DFT-r2SCAN run on Ta₃Cu (Cmmm, #65) finished: total DOS at the Fermi energy calculated with SOC = 0.86 per eV per atom, cohesive energy Ec including the spin-orbit interaction = 6.54 eV atom⁻¹
DFT-r2SCAN run on Mn₂Pd₇Au₂ (Imm2, #44) finished: total DOS at the Fermi energy calculated with SOC = 0.33 per eV per atom
DFT-r2SCAN run on SrIrZn₂Ga (P4/mmm, #123) finished: total DOS at the Fermi energy calculated with SOC = 0.33 per eV per atom
DFT-r2SCAN run on Sr₆SnGe₂ (Immm, #71) finished: total DOS at the Fermi energy calculated with SOC = 0.18 per eV per atom
r2SCAN+rVV10 run on Rb₃Sc₃CrTe₈ (R3̄m, #166) finished: total DOS at the Fermi energy calculated with SOC = 0.21 per eV per atom
DFT-r2SCAN run on V2WGe6 (C222) finished: total DOS at the Fermi energy calculated with SOC = 0.25 per eV per atom
DFT-r2SCAN run on Ba₂AuZn (Amm2, #38) finished: total DOS at the Fermi energy calculated with SOC = 0.78 per eV per atom
DFT-r2SCAN run on Ti₄GaSnN₂ (P6̄m2, #187) finished: total DOS at the Fermi energy calculated with SOC = 0.49 per eV per atom